First-principles data

tetragonal CaNi4Sb2 (space group No. 136) by DFT-r2SCAN => N(E) within ~0.4 eV of EF 0.846 states/eV per atom
ScPt6In (space group P4/mmm) by AM05 => N(E) within ~0.4 eV of EF 0.616 states/eV per atom
monoclinic Hf5AlSn2 (space group No. 15), neutral Hf vacancy (6-fold site), calculated in a cell of 32 atoms by r²SCAN+SOC => N(E) within ~0.4 eV of EF 0.851 states/eV per atom
tetragonal RbMnSe2 (space group No. 119), neutral Se vacancy, calculated in a cell of 36 atoms by DFT-PBEsol => N(E) within ~0.4 eV of EF 0.426 states/eV per atom, DOS spin polarization near EF 91.02 %, total spin moment ms of the cell 38 μB, maximum atom-resolved spin moment 3.990 μB
tetragonal LaRu2Si2N (space group No. 139), Ge-for-Si substitution, 25% Ge-doped by SCAN+rVV10 => N(E) within ~0.4 eV of EF 0.359 states/eV per atom
orthorhombic Hf3Ir3Co3Al2In (space group No. 44) by HISS => N(E) within ~0.4 eV of EF 0.209 states/eV per atom, DOS spin polarization near EF 91.14 %, maximum atom-resolved spin moment 1.668 μB, ΔH_mix relative to HfIrCoAl (F-43m) and HfIrCoIn (F-43m) 3.968 meV atom⁻¹
SnGeSi4 (space group P-3m1) by DFT-HSE06 => N(E) within ~0.4 eV of EF 0.044 states/eV per atom
tetragonal Cr4Fe5 (space group No. 139) by DFT-PBEsol => N(E) within ~0.4 eV of EF 1.013 states/eV per atom, DOS spin polarization near EF 11.42 %, maximum atom-resolved spin moment 2.059 μB
orthorhombic Pd3S (space group No. 63), Ag-for-Pd substitution (9-fold site), 1 in every 24 substituted by BEEF-vdW => N(E) within ~0.4 eV of EF 0.513 states/eV per atom
orthorhombic Ti2Fe4AlGa (space group No. 51), Hf-for-Ti substitution (14-fold site), 25% Hf-doped by LDA (VWN) => N(E) within ~0.4 eV of EF 0.991 states/eV per atom, DOS spin polarization near EF -40.27 %, total spin moment ms of the cell 6.038 μB, maximum atom-resolved spin moment 1.089 μB
Ba4Zn4N (space group I4/mmm), neutral Zn interstitial, 36-atom cell by DFT-HSE06 => N(E) within ~0.4 eV of EF 0.567 states/eV per atom
monoclinic Eu2SO6 (space group No. 15) by DFT-r2SCAN => N(E) within ~0.4 eV of EF 0.345 states/eV per atom, DOS spin polarization near EF 99.96 %, maximum atom-resolved spin moment 6.057 μB
tetragonal Sr2PtAuN (space group No. 123), neutral Sr vacancy, calculated in a cell of 30 atoms by DFT-HSE06 => N(E) within ~0.4 eV of EF 0.333 states/eV per atom
monoclinic BaAu12 (space group No. 12), neutral He in an interstitial position, calculated in a cell of 26 atoms by DFT-r2SCAN => N(E) within ~0.4 eV of EF 0.226 states/eV per atom
IrPtNi2Si4 (space group Pm) by DFT-PBEsol => N(E) within ~0.4 eV of EF 0.261 states/eV per atom
monoclinic PtPd3Ni4Si8 (space group No. 6), Co-for-Ni substitution (10-fold site), 1 in every 8 substituted by DFT-r2SCAN => N(E) within ~0.4 eV of EF 0.260 states/eV per atom
NbNi7 (space group P-6m2), Au substituting for Ni (site 3 of 3), 1 in 21 by DFT-PBEsol => N(E) within ~0.4 eV of EF 1.334 states/eV per atom
tetragonal MgNbGa2 (space group No. 123) by DFT-PBEsol => N(E) within ~0.4 eV of EF 0.562 states/eV per atom
cubic LaPd7 (space group No. 225), Ce-for-La substitution, 1 in every 4 substituted by DFT-HSE06 => N(E) within ~0.4 eV of EF 0.653 states/eV per atom
Co4InSe8 (space group F-43m), Ge substituting for In, 1 in 4 by HISS => N(E) within ~0.4 eV of EF 0.242 states/eV per atom
rhombohedral MoAl5 (space group No. 167), Ga-for-Al substitution (next to 9 Al and 3 Mo), 1 in every 40 substituted by r²SCAN+rVV10 => N(E) within ~0.4 eV of EF 0.242 states/eV per atom
orthorhombic Zr5Ti3N4 (space group No. 25), neutral H in an interstitial position, calculated in a cell of 36 atoms by DFT-r2SCAN => N(E) within ~0.4 eV of EF 0.468 states/eV per atom
orthorhombic Mn2Ni5Si (space group No. 55), neutral Ni on the Mn site, calculated in a cell of 32 atoms by DFT-PBEsol => N(E) within ~0.4 eV of EF 0.698 states/eV per atom, DOS spin polarization near EF 1.42 %, total spin moment ms of the cell 32.28 μB, maximum atom-resolved spin moment 3.287 μB
cubic AgInBi (space group No. 216), neutral Ag vacancy, calculated in a cell of 24 atoms by DFT-r2SCAN => N(E) within ~0.4 eV of EF 0.513 states/eV per atom